Computed values

According to DFT-r2SCAN, Si: the Si(001) surface with 1 B, 1 Ge and 1 Si added, structure 622a3e has an E − E_start of -0.05 eV.